Simulation summary

Al(N(CH₃)₂)I2 adsorbed on the aluminum-terminated (110) face of D0₂₃-type ZrAl₃ / optB88-vdW//rev-vdW-DF2 (remark: the same calculation in rev-vdW-DF2 missed its lab check on binding energies; some starts fell apart, so it may be short-lived) / harmonic free energy of adsorption at 10 Pa and 200 °C: -1.32 eV / harmonic free energy of adsorption at 10 Pa and 300 °C: -1.02 eV / harmonic free energy of adsorption at 10 Pa and 400 °C: -0.73 eV
Mo(CO)₆ adspecies on the Si termination of Mo₅Si₃(110) / r2SCAN+rVV10//rev-vdW-DF2 (remark: the same calculation in rev-vdW-DF2 missed its lab check on binding energies) / harmonic free energy of adsorption at 10 Pa and 200 °C: 0.82 eV / harmonic free energy of adsorption at 10 Pa and 300 °C: 1.07 eV / harmonic free energy of adsorption at 10 Pa and 400 °C: 1.31 eV
Al(Me-amd)(C₂H₅)₂ adsorbed on Al/Ru-terminated RuAl(110), Me-amd: N,N'-dimethylacetamidinate / optB88-vdW//rev-vdW-DF2 (remark: the same calculation in rev-vdW-DF2 missed its lab check on binding energies) / harmonic free energy of adsorption at 10 Pa and 200 °C: -0.58 eV / harmonic free energy of adsorption at 10 Pa and 300 °C: -0.22 eV / harmonic free energy of adsorption at 10 Pa and 400 °C: 0.15 eV
Al(CH₂CHCH₂)Cl₂ adspecies on the Al termination of NiAl(100) / optB88-vdW//rev-vdW-DF2 (remark: the same calculation in rev-vdW-DF2 missed its lab check on binding energies) / harmonic free energy of adsorption at 10 Pa and 200 °C: -1.82 eV / harmonic free energy of adsorption at 10 Pa and 300 °C: -1.50 eV / harmonic free energy of adsorption at 10 Pa and 400 °C: -1.19 eV
Al(acac)(CH3)2 adsorbed on Al/Cu-terminated θ-CuAl2(101), acac: acetylacetonate / r2SCAN+rVV10//rev-vdW-DF2 (remark: the same calculation in rev-vdW-DF2 missed its lab check on binding energies) / harmonic free energy of adsorption at 10 Pa and 200 °C: 0.24 eV / harmonic free energy of adsorption at 10 Pa and 300 °C: 0.56 eV / harmonic free energy of adsorption at 10 Pa and 400 °C: 0.88 eV
PtF₂ on the (111) surface of platinum / optB88-vdW//rev-vdW-DF2 (remark: the same calculation in rev-vdW-DF2 missed its lab check on binding energies) / harmonic free energy of adsorption at 10 Pa and 200 °C: -1.50 eV / harmonic free energy of adsorption at 10 Pa and 300 °C: -1.25 eV / harmonic free energy of adsorption at 10 Pa and 400 °C: -0.99 eV